Within PBEsol, Nb4W3Mo4 (C2/m, No. 12) is found to have a frequency of the lowest Γ-point optical mode (negative values denote imaginary frequencies) of 66.26 cm^-1.
P substituting for Sb (4-fold site) in LaIrPdSb2 (Cmme) (1 in 12) was studied in optB88-vdW, where its DOS within ~0.4 eV of E_F equals 0.433 states/eV per atom.
Within PET-OMAD-S (machine-learned potential), a phosphorus-on-tellurium substitution (PTe) (site 2 of 3) in ordered Sb2Se1.5Te1.5 (Cm, No. 8) (on 1 of 9 sublattice sites) (remark: doubtful: it includes the strain energy of another functional's geometry) is found to have a substitution energy E_sub of 0.70 eV.
A strontium-on-europium substitution (SrEu) in EuLaI4 (C2/c, No. 15) (on 1 of 4 sublattice sites) was studied in PBEsol, where its substitution energy E_sub equals -0.25 eV.